First-principles data

LaRhF6 (space group R-3), on the lattice of YRhF6 by r2SCAN-L (remark: doubtful: it relaxed to a cell whose proportions differ from the given one's by over 8%) -> calculated E<sub>g</sub> 2.32 eV
In<sub>2</sub>Al<sub>2</sub>P<sub>3</sub>As (space group R3m, rhombohedral), -1% uniaxial strain along [0001] by r2SCAN -> lowest zone-center optical phonon frequency (negative if imaginary) 44.18 cm^-1, average high-frequency dielectric constant 8.676, static refractive index n(0) averaged over directions 2.945
NiSc<sub>2</sub>S<sub>4</sub> (space group C2/m, monoclinic) by r2SCAN+rVV10 (remark: not the ground state) -> volume 19.2 Å³/atom
CsRb<sub>2</sub>At<sub>3</sub> (space group P-3m1, trigonal) by r2SCAN -> reciprocal of the direction-averaged inverse hole effective mass 1.064 m_e
MgY4Se7 (space group Cm), +3% uniaxial strain along [010] by vdW-DF-cx -> calculated E<sub>g</sub> 0.70 eV
Mg2CuAu4 (space group I4/mmm) by optB86b-vdW (remark: doubtful) -> near-Fermi-level density of states (DOS, window half-width ≈ 0.2 eV) 0.339 states/eV per atom
Ga<sub>4</sub>CO<sub>4</sub> (space group I-4, tetragonal) by LDA -> volume 12.6 Å³/atom
Co<sub>4</sub>Ni (space group Immm, orthorhombic), -1.2% biaxial strain in the (100) plane by r2SCAN -> net magnetization 1.61 μ_B/atom